Computed values

Zr2GeN4 (space group Pmma) was studied in PET-MAD, harmonic, on a structure that the potential relaxed and DFT didn't, where its minimum optical mode frequency at Γ from a machine-learning force field (MLFF, imaginary modes negative) equals 92 1/cm, its highest Γ-point phonon frequency without LO-TO splitting (machine-learning potential) equals 793 1/cm, its minimum phonon frequency over cell-doubling q-points with a machine-learned interatomic potential (negative values denote imaginary frequencies) equals 34 1/cm, its imaginary soft-mode frequency from an ML potential (most negative value, 0 if none) equals 0 1/cm, its phonon ω_max (MLIP) equals 807 1/cm and its ⟨ωph⟩ (ML potential) equals 397 1/cm.
NaHgAs (space group Cmcm) was studied in G0W0@HSE06 with spin-orbit coupling, where its E_inv (G0W0, negative for inverted bands) equals 2.02 eV, its G0W0 class margin equals 2.02 eV and its lasting inversion energy E_inv at the G_0W_0 level equals 2.02 eV.
Within r²SCAN, CdGa2O2 (space group Pbca) is found to have a net magnetic moment μ of 0.00 μB per atom.
The (0001) surface of FeRu3 (space group P-6m2) was studied in r²SCAN, where its surface energy equals 2.53 J/m².
Within r²SCAN, a Fe4CoPt2Ga(113) slab (space group P4/mmm) is found to have a surface energy of 1.99 J/m².
ordered Cs0.5Li0.5Cl (space group P4/nmm) was studied in r2SCAN0, where its formation energy per atom equals -2.20 eV/atom.
Within r²SCAN, ThC (space group C2/m) is found to have a modulus of elasticity in shear of 56 GPa and a tensile modulus of 147 GPa.
Within r²SCAN, Y2AgIn2 (space group Cm) is found to have a maximum local magnetic moment of 0.10 μB, a saturation magnetisation μ_0M_s of 0.03 T, an abs((N_↑ − N_↓)/(N_↑ + N_↓)) at EF of 23 % and an energy of the lowest non-ferromagnetic order relative to the ferromagnetic state of 5 meV per magnetic atom.
CoPd2TlH (space group Pmmm) was studied in r²SCAN, where its formation energy per atom equals -0.01 eV/atom.
SrAcFeReO6 (space group P4/mmm) was studied in r2SCAN+U, where its bulk modulus B equals 183 GPa.
BiSb2Se5 (space group P2/c) was studied in r2SCAN+rVV10, where its net magnetic moment μ equals 0.00 μB per atom.
Ge3WN4 (space group P3m1) was studied in r²SCAN, where its crystal density equals 7.18 g/cc, its formation energy with respect to competing phases equals 254 meV/atom, its cohesion energy equals 4.86 eV/atom and its DOS(EF) equals 0.31 per eV per atom.
Y4Cu2MnFeO10 (space group Pm) was studied in r2SCAN+U, where its net magnetic moment μ equals 0.00 μB per atom.
Within r²SCAN, Ca2Ga(CN2)2N (space group P21) is found to have a calculated energy gap of 2.42 eV.
Within r2SCAN+rVV10, CaBiO(PO4) (space group P21/c) is found to have an average voltage vs. Li down to 1.5 V of 2.31 V, a Li storage capacity down to 1.5 V of 223 mAh/g, a ΔV/V (Li half-cell, discharged to 1.5 V) of 26 % and a share of the capacity that could be charge-compensated by complete reduction of bismuth of 100 %.
Li3WO4(OH) (space group P63mc) was studied in HSE, where its calculated energy gap equals 6.19 eV.